aqueous-phase scission of the silicon–oxygen bond in Si(OSiH3)F2-OSiH3 (a molecular model for SiO2) by the F⁻ ion, no extra explicit waters, [etchant] = 1 mol/L, by an associative mechanism
functional: DLPNO-CCSD(T)/CBS//B3LYP-D4 plus ωB97M-V/SMD solvation
remark: this method missed its lab check; with so few waters the separated reactants lie too high, so the etchant seems too reactive
Gibbs energy of the reactant complex relative to the separated reactants (25 °C): 16.5 kJ/mol
Gibbs energy of the first transition state relative to the separated reactants (Si-F forms, 25 °C): 26.8 kJ/mol
Gibbs energy of the intermediate relative to the separated reactants (adduct, 25 °C): -89.5 kJ/mol
Gibbs energy of the product complex relative to the separated reactants (25 °C): 26.1 kJ/mol

aqueous cleavage of the Si-Si bond of Si(OH)2-Si on an edge of a ten-atom silicon cage capped with H, as on a (100) face (a cluster model of silicon), by HF with H3O⁺, 3 additional explicit water molecules, 1 M preassociated etchant, associative pathway
functional: ωB97M-V/C-PCM//B3LYP-D4
remark: this method missed its lab check
Gibbs energy of the reactant complex relative to the separated reactants (25 °C): 22.1 kJ/mol
Gibbs energy of the first transition state relative to the separated reactants (Si-F forms and 2 H transfers, 25 °C): 93.9 kJ/mol
Gibbs energy of the intermediate relative to the separated reactants (adduct, 25 °C): 81.4 kJ/mol
Gibbs energy of the second transition state relative to the separated reactants (Si-Si breaks and 3 H transfers, 25 °C): 103.0 kJ/mol
Gibbs energy of the product complex relative to the separated reactants (25 °C): -84.0 kJ/mol

reaction of the SiO2 model cluster Si(OH)F2-OSi(OH)3 with OH⁻ and N(CH3)4⁺ in water that breaks the Si–O bond, 3 additional explicit water molecules, 1 M preassociated etchant, associative pathway
functional: r2SCAN-D4/SMD//B3LYP-D4
remark: this method missed its lab check
Gibbs energy of the reactant complex relative to the separated reactants (25 °C): -63.8 kJ/mol
Gibbs energy of the first intermediate relative to the separated reactants (adduct, 25 °C): -21.1 kJ/mol
Gibbs energy of the second transition state relative to the separated reactants (2 H transfers, 25 °C): -29.0 kJ/mol
Gibbs energy of the second intermediate relative to the separated reactants (adduct, 25 °C): -84.2 kJ/mol
Gibbs energy of the third transition state relative to the separated reactants (Si-O breaks, 25 °C): -19.3 kJ/mol
Gibbs energy of the product complex relative to the separated reactants (25 °C): -45.3 kJ/mol

the aqueous cleavage of the Ga-As bond of Ga(OH)2(H2O)-AsH2 (a cluster model of GaAs) by HF, no further explicit waters, etchant at 1 mol/L, a path on which the metal first binds the new group
functional: DLPNO-CCSD(T)/CBS//B3LYP-D4 plus ωB97M-V/SMD solvation
remark: this method missed its lab check; includes the metal's uptake of water; the metal may hold too few waters
Gibbs energy of the reactant complex relative to the separated reactants (25 °C): 0.6 kJ/mol
Gibbs energy of the first transition state relative to the separated reactants (Ga-F forms, Ga-O breaks and H transfer, 25 °C): 36.1 kJ/mol
Gibbs energy of the first intermediate relative to the separated reactants (with the bond whole and a new group other than water on the metal, 25 °C): -30.3 kJ/mol
Gibbs energy of the second transition state relative to the separated reactants (2 H transfers, 25 °C): 64.5 kJ/mol
Gibbs energy of the second intermediate relative to the separated reactants (with the bond whole and a new group other than water on the metal, 25 °C): -5.0 kJ/mol
Gibbs energy of the product complex relative to the separated reactants (25 °C): -13.2 kJ/mol

Si-C bond scission of SiF3-C6H5 by water in aqueous solution (cluster model of an as-made or plasma-exposed low-k film), +3 explicit H2O, pure H2O, associative
functional: LC-ωPBE-D3(BJ)/SMD//B3LYP-D4
remark: this method missed its lab check
Gibbs energy of the reactant complex relative to the separated reactants (25 °C): 22.3 kJ/mol
Gibbs energy of the first transition state relative to the separated reactants (Si-O forms, 25 °C): 28.4 kJ/mol
Gibbs energy of the intermediate relative to the separated reactants (adduct, 25 °C): 14.5 kJ/mol
Gibbs energy of the second transition state relative to the separated reactants (Si-C breaks and 3 H transfers, 25 °C): 119.9 kJ/mol
Gibbs energy of the product complex relative to the separated reactants (25 °C): -71.7 kJ/mol

the aqueous oxidation of the Si-Si bond of Si(SiH3)F2-SiH3 (a cluster model of silicon) by H2O2, 2 further explicit waters, etchant at 1 mol/L, multistep oxidation
functional: ωB97M-V/C-PCM//B3LYP-D4
remark: this method missed its lab check
Gibbs energy of the reactant complex relative to the separated reactants (25 °C): 19.6 kJ/mol
Gibbs energy of the intermediate relative to the separated reactants (adduct, 25 °C): 54.8 kJ/mol
Gibbs energy of the second transition state relative to the separated reactants (Si-O forms, Si-Si breaks, O-O breaks and 2 H transfers, 25 °C): 81.5 kJ/mol
Gibbs energy of the product complex relative to the separated reactants (25 °C): -533.3 kJ/mol

cleavage of the Si-O bond of SiH(SiH3)2-OH, a cluster model of silicon, by H₂O in aqueous solution, +3 explicit H2O, pure H2O, associative
functional: PBE0-D3(BJ)/SMD//B3LYP-D4
remark: this method missed its lab check
Gibbs energy of the reactant complex relative to the separated reactants (25 °C): 8.4 kJ/mol
Gibbs energy of the first intermediate relative to the separated reactants (adduct, 25 °C): 89.3 kJ/mol
Gibbs energy of the second intermediate relative to the separated reactants (adduct, 25 °C): 83.4 kJ/mol
Gibbs energy of the third transition state relative to the separated reactants (Si-O breaks, 25 °C): 86.1 kJ/mol
Gibbs energy of the product complex relative to the separated reactants (25 °C): 8.7 kJ/mol

Si–C bond breaking by F⁻ in aqueous solution for Si(OH)3–C6H5, a cluster model of an unexposed or plasma-treated low-k dielectric film, explicit solvation by 3 further H2O, 1 mol dm⁻³ etchant, by an associative mechanism
functional: ωB97M-V/SMD//B3LYP-D4
remark: this method missed its lab check
Gibbs energy of the reactant complex relative to the separated reactants (25 °C): 17.3 kJ/mol
Gibbs energy of the first transition state relative to the separated reactants (Si-F forms, 25 °C): 46.7 kJ/mol
Gibbs energy of the intermediate relative to the separated reactants (adduct, 25 °C): 32.7 kJ/mol
Gibbs energy of the second transition state relative to the separated reactants (Si-C breaks and 2 H transfers, 25 °C): 135.9 kJ/mol
Gibbs energy of the product complex relative to the separated reactants (25 °C): -70.0 kJ/mol

reaction of the SiCN model cluster Si(CH3)(OH)2-NHSiH3 with OH⁻ and N(CH3)4⁺ in water that breaks the Si–N bond, 3 additional explicit water molecules, 1 M preassociated etchant, associative pathway
functional: LC-ωPBE-D3(BJ)/SMD//B3LYP-D4
remark: this method missed its lab check
Gibbs energy of the reactant complex relative to the separated reactants (25 °C): -6.9 kJ/mol
Gibbs energy of the first transition state relative to the separated reactants (Si-O forms and H transfer, 25 °C): 54.4 kJ/mol
Gibbs energy of the intermediate relative to the separated reactants (adduct, 25 °C): 25.0 kJ/mol
Gibbs energy of the second transition state relative to the separated reactants (Si-N breaks and H transfer, 25 °C): 65.8 kJ/mol
Gibbs energy of the product complex relative to the separated reactants (25 °C): -39.5 kJ/mol

H2O2/NH3 oxidation of the Ge-H bond in the SiGe cluster model GeH(SiH3)2-H, in water, 3 additional explicit water molecules, 1 M preassociated etchant, single-step oxidation
functional: ωB97M-V/C-PCM//B3LYP-D4
remark: this method missed its lab check
Gibbs energy of the reactant complex relative to the separated reactants (25 °C): 42.1 kJ/mol
Gibbs energy of the product complex relative to the separated reactants (25 °C): -319.6 kJ/mol

aqueous cleavage of the Si-O bond of Si(CH=CH2)(CH3)2-OSiH3 (a cluster model of a silylated oxide or low-k film) by F⁻, explicit solvation by 3 further H2O, 1 mol dm⁻³ etchant, by an associative mechanism
functional: r2SCAN-D4/SMD//B3LYP-D4
remark: this method missed its lab check
Gibbs energy of the reactant complex relative to the separated reactants (25 °C): 32.1 kJ/mol
Gibbs energy of the first transition state relative to the separated reactants (Si-F forms, 25 °C): 84.7 kJ/mol
Gibbs energy of the intermediate relative to the separated reactants (adduct, 25 °C): 70.5 kJ/mol
Gibbs energy of the second transition state relative to the separated reactants (Si-O breaks, 25 °C): 71.2 kJ/mol
Gibbs energy of the product complex relative to the separated reactants (25 °C): 48.8 kJ/mol

[BF3-OSiH3]⁻ + OH⁻ reaction (B–O bond cleavage, aqueous, cluster model of borosilicate glass), direct mechanism with no adduct intermediate, 3 additional explicit waters, etchant concentration 1 mol/L
functional: PBE0-D3(BJ)/SMD//B3LYP-D4
remark: this method missed its lab check; continuum solvation is poor at so high a charge
Gibbs energy of the reactant complex relative to the separated reactants (25 °C): 35.0 kJ/mol
Gibbs energy of the transition state relative to the separated reactants (B-O forms, B-O breaks and H transfer, 25 °C): 198.0 kJ/mol
Gibbs energy of the product complex relative to the separated reactants (25 °C): 4.2 kJ/mol